With r²SCAN+rVV10, we obtain for tetradymite-type Sb2Te2Se [R-3m] a density of 6.18 g cm⁻³, an energy relative to competing phases of -12 meV/atom and an atomisation energy per atom of 2.86 eV atom⁻¹.

With DFT-r2SCAN, we obtain for B20 AlPt [P213] a density of 12.70 g cm⁻³, an energy relative to competing phases of -82 meV/atom, an atomisation energy per atom of 5.75 eV atom⁻¹ and a N(EF) of 0.14 per eV per atom. Experiment gives it a density of 12.8 g/cm³ (X-ray).

Calculations on FePd2 [I41/amd] with DFT-r2SCAN yield a density of 10.49 g cm⁻³, an energy relative to competing phases of 19 meV/atom, an atomisation energy per atom of 4.43 eV atom⁻¹ and a N(EF) of 0.64 per eV per atom.

Calculations on AgO2Sm [R-3m] with DFT-r2SCAN yield a density of 6.80 g cm⁻³ and an energy relative to competing phases of 13 meV/atom.

With DFT-r2SCAN, we obtain for Al2CrTi3 [Cmmm] a density of 4.54 g cm⁻³, an energy relative to competing phases of 46 meV/atom, an atomisation energy per atom of 4.40 eV atom⁻¹ and a N(EF) of 0.28 per eV per atom.

With DFT-r2SCAN, we obtain for CaCd4Sr [P6/mmm] a density of 5.73 g cm⁻³, an energy relative to competing phases of 5 meV/atom, an atomisation energy per atom of 1.73 eV atom⁻¹ and a N(EF) of 0.64 per eV per atom.

With r²SCAN+rVV10, we obtain for BiGa2Se4 [P4/nnc] a density of 5.85 g cm⁻³, an energy relative to competing phases of -29 meV/atom and an atomisation energy per atom of 3.40 eV atom⁻¹.

With DFT-r2SCAN, we obtain for MgO3Zr [R3c] a density of 4.74 g cm⁻³, an energy relative to competing phases of 49 meV/atom and an atomisation energy per atom of 6.56 eV atom⁻¹.

Calculations on B2LaRh3 [P6/mmm] with DFT-r2SCAN yield a density of 9.52 g cm⁻³, an energy relative to competing phases of 20 meV/atom, an atomisation energy per atom of 6.16 eV atom⁻¹ and a N(EF) of 0.49 per eV per atom.

With DFT-r2SCAN, we obtain for K2Mg3SiP4 [C222] a density of 2.08 g cm⁻³, an energy relative to competing phases of 28 meV/atom and an atomisation energy per atom of 3.20 eV atom⁻¹.

Calculations on AlFeNa2O12Si4 [C2] with r²SCAN+U yield a density of 3.46 g cm⁻³ and an energy relative to competing phases of 1 meV/atom.

Calculations on HMn6Ru2 [I4/mmm] with DFT-r2SCAN yield a density of 7.77 g cm⁻³, an energy relative to competing phases of 32 meV/atom, an atomisation energy per atom of 3.91 eV atom⁻¹ and a N(EF) of 0.41 per eV per atom.

With DFT-r2SCAN, we obtain for Ca2FeAlPO3 [P4/nmm] a density of 3.93 g cm⁻³, an energy relative to competing phases of -17 meV/atom and an atomisation energy per atom of 5.56 eV atom⁻¹.

With r²SCAN+U, we obtain for Ba3Fe2O5 [Immm] a density of 5.95 g cm⁻³ and an energy relative to competing phases of 27 meV/atom.

With DFT-r2SCAN, we obtain for Sc3Th5 [Cmmm] a density of 9.05 g cm⁻³, an energy relative to competing phases of 55 meV/atom, an atomisation energy per atom of 5.17 eV atom⁻¹ and a N(EF) of 1.30 per eV per atom.

Calculations on AuLi8 [I4/mmm] with DFT-r2SCAN yield a density of 2.59 g cm⁻³, an energy relative to competing phases of 14 meV/atom, an atomisation energy per atom of 1.95 eV atom⁻¹ and a N(EF) of 0.39 per eV per atom.

Calculations on Zr8O3N2 [R-3m] with DFT-r2SCAN yield a density of 6.98 g cm⁻³, an energy relative to competing phases of 160 meV/atom, an atomisation energy per atom of 6.72 eV atom⁻¹ and a N(EF) of 0.43 per eV per atom.

Calculations on CsKTiO3 [C2/c] with DFT-r2SCAN yield a density of 4.11 g cm⁻³, an energy relative to competing phases of 17 meV/atom and an atomisation energy per atom of 5.08 eV atom⁻¹.

Calculations on TaTe2 [P63mc] with vdW-DF3-opt2 yield a density of 9.16 g cm⁻³, an energy relative to competing phases of 40 meV/atom and a N(EF) of 0.94 per eV per atom. When TaTe2 (phase not stated) is measured, the density is 9.4 g/cm³ (monoclinic).

Calculations on Ag3Al4 [R-3m] with DFT (LDA) yield a density of 6.48 g cm⁻³, an energy relative to competing phases of 32 meV/atom and a N(EF) of 0.29 per eV per atom.

With DFT-r2SCAN, we obtain for Mn2O6Ti [P-31m] a density of 4.96 g cm⁻³, an energy relative to competing phases of 30 meV/atom and an atomisation energy per atom of 5.55 eV atom⁻¹.

With r²SCAN+rVV10, we obtain for α-PbO2-type O2Sn a density of 7.08 g cm⁻³ and an atomisation energy per atom of 4.99 eV atom⁻¹. Measurements on O2Sn (P42/mnm) find a density of 7 g/cm³ (288 to 298 K) and a cohesive energy of 4.76 eV per atom (heats of formation).

With DFT-r2SCAN, we obtain for N4Sc2Zr3 [C2/m] a density of 5.87 g cm⁻³, an energy relative to competing phases of 57 meV/atom, an atomisation energy per atom of 6.75 eV atom⁻¹ and a N(EF) of 0.36 per eV per atom.

With DFT-r2SCAN, we obtain for NOTi4 [I41md] a density of 5.01 g cm⁻³, an energy relative to competing phases of 23 meV/atom, an atomisation energy per atom of 6.09 eV atom⁻¹ and a N(EF) of 0.44 per eV per atom.

With DFT-r2SCAN, we obtain for C2Cs2Pt [P-3m1] a density of 5.51 g cm⁻³, an energy relative to competing phases of -50 meV/atom and an atomisation energy per atom of 4.63 eV atom⁻¹.

With r²SCAN+rVV10, we obtain for B3BaLiS6 [Cc] a density of 2.56 g cm⁻³, an energy relative to competing phases of 16 meV/atom and an atomisation energy per atom of 4.81 eV atom⁻¹.

With DFT-r2SCAN, we obtain for SiTi8 [I4/mmm] a density of 4.61 g cm⁻³, an energy relative to competing phases of 78 meV/atom, an atomisation energy per atom of 4.84 eV atom⁻¹ and a N(EF) of 1.28 per eV per atom.

Calculations on TiV2N [P4/nmm] with DFT-r2SCAN yield a density of 5.79 g cm⁻³, an energy relative to competing phases of 4 meV/atom, an atomisation energy per atom of 5.70 eV atom⁻¹ and a N(EF) of 0.61 per eV per atom.

With DFT-r2SCAN, we obtain for Tc5Si [C2/m] a density of 10.43 g cm⁻³, an energy relative to competing phases of 38 meV/atom and a N(EF) of 0.81 per eV per atom.

With DFT-r2SCAN, we obtain for ε-O5PV [Cc] a density of 3.29 g cm⁻³, an energy relative to competing phases of -72 meV/atom and an atomisation energy per atom of 5.59 eV atom⁻¹.

Calculations on NaMgBO3 [C2/c] with r²SCAN+rVV10 yield a density of 3.02 g cm⁻³, an energy relative to competing phases of -5 meV/atom and an atomisation energy per atom of 5.62 eV atom⁻¹.

Calculations on C4Ti3V [R-3m] with DFT-r2SCAN yield a density of 5.14 g cm⁻³, an energy relative to competing phases of 12 meV/atom, an atomisation energy per atom of 7.02 eV atom⁻¹ and a N(EF) of 0.29 per eV per atom.